Computed values

DFT (r2SCAN) run on amorphous InGaZnO4 quenched at 270 K/ps, O atom (bonded to 1 Ga and 2 Zn; to 2 Ga and 2 Zn without the defect; 3.38 Å from the defect) at an O vacancy (charge +2; the missing O was bonded to 1 In and 2 Zn; nearest metals Zn at 2.6 Å, Zn at 2.7 Å, In at 3.1 Å, Zn at 3.5 Å and Ga at 3.6 Å) (remark: such values missed their lab check; a learned potential made the glass; includes a lasting rearrangement of the glass) finished: quadrupole coupling C_Q of ¹⁷O = 4.18 MHz, field-gradient asymmetry η = 0.40